Calculated properties

compound & space group & case & theory & result \\
\hline
HfMn3Ga8 & P3m1, trigonal & at 1.5 GPa & r2SCAN & lattice constant a 5.186 Å; lattice constant c 8.203 Å; density 7.831 g/cm³; mean distance to the nearest neighbour 2.647 Å; shortest distance from Mn to its first shell of neighbours 2.918 Å; longest distance from Mn to its first shell of neighbours 3.209 Å \\
Au2Ag2Sn & C2/c, monoclinic & - & r2SCAN & density of states within about 0.2 eV of the Fermi level 0.271 states/eV per atom \\